Intact adsorbed Si2H6 on clean (110) surface of molybdenum (adsorbed at a surface density of 0.89 × 10¹⁴ per cm²) was studied in r²SCAN on r²SCAN+rVV10 geometries (remark: partly dissociated, with a bond stretched by over 18%; at best metastable, as a reacted form is lower), where its work function after adsorption equals 4.42 eV.
Intact adsorbed SiH2Cl2 on Ru(0001) with a quarter monolayer of atomic oxygen adsorbed at hcp hollows in a (2×2) arrangement (adsorbed at a surface density of 0.99 × 10¹⁴ per cm²) was studied in r²SCAN on r²SCAN+rVV10 geometries (remark: at best metastable, as a reacted form is lower), where its work function after adsorption equals 4.90 eV.